Calculated properties

Se₃Sr₄Te in P2/c, #13, at 300 kelvin by r2SCAN+rVV10 -> phonon thermal conductivity (κph) 6.1 W m-1 K-1, phonon thermal conductivity of the isotopically pure crystal 6.2 W m-1 K-1, κL at 100 nm grain size 4.0 W m-1 K-1, lattice heat diffusivity 4.9 mm²/s, volumetric heat capacity at constant volume 1.26 MJ/(m³ K), heat-capacity-weighted mean anharmonic linewidth relative to frequency (%) 0.83
Sr3W2O9 in C2/c, at 300 K by r2SCAN -> κL along a 2.0 W m-1 K-1, lattice thermal conductivity along [010] 1.9 W m-1 K-1, phonon thermal conductivity parallel to c 1.1 W m-1 K-1
tetragonal ClOY, at 300 kelvin by r2SCAN -> phonon thermal conductivity (κph) 5.3 W m-1 K-1, phonon thermal conductivity of the isotopically pure crystal 5.4 W m-1 K-1, κL at 100 nm grain size 4.4 W m-1 K-1, lattice heat diffusivity 2.5 mm²/s, volumetric heat capacity at constant volume 2.10 MJ/(m³ K), heat-capacity-weighted mean anharmonic linewidth relative to frequency (%) 2.5
1T-HfSe₂ in P3̄m1, #164, at 300 kelvin by r2SCAN+rVV10 -> κL along a 12 W m-1 K-1, lattice thermal conductivity along [010] 12 W m-1 K-1, phonon thermal conductivity parallel to c 2.2 W m-1 K-1
InGeSbO6 in P42nm, at 300 K by r2SCAN -> phonon thermal conductivity (κph) 19 W m-1 K-1, phonon thermal conductivity of the isotopically pure crystal 19 W m-1 K-1, κL at 100 nm grain size 11 W m-1 K-1, lattice heat diffusivity 7.0 mm²/s, volumetric heat capacity at constant volume 2.70 MJ/(m³ K), heat-capacity-weighted mean anharmonic linewidth relative to frequency (%) 1.1
CaBiSbO6 in P-31c, at 600 K by r2SCAN -> κL along a 4.4 W m-1 K-1, lattice thermal conductivity along [010] 4.4 W m-1 K-1, phonon thermal conductivity parallel to c 1.9 W m-1 K-1
Ca3TeSe2 in P-3m1, at 600 K by r2SCAN+rVV10 -> phonon thermal conductivity (κph) 3.5 W m-1 K-1, phonon thermal conductivity of the isotopically pure crystal 3.5 W m-1 K-1, κL at 100 nm grain size 2.6 W m-1 K-1, lattice heat diffusivity 2.3 mm²/s, volumetric heat capacity at constant volume 1.48 MJ/(m³ K), heat-capacity-weighted mean anharmonic linewidth relative to frequency (%) 2.6
γ-BiB3O6 in P21/c, at 600 K by r2SCAN -> phonon thermal conductivity (κph) 2.8 W m-1 K-1, phonon thermal conductivity of the isotopically pure crystal 2.8 W m-1 K-1, κL at 100 nm grain size 2.5 W m-1 K-1, lattice heat diffusivity 0.76 mm²/s, volumetric heat capacity at constant volume 3.72 MJ/(m³ K), heat-capacity-weighted mean anharmonic linewidth relative to frequency (%) 3.1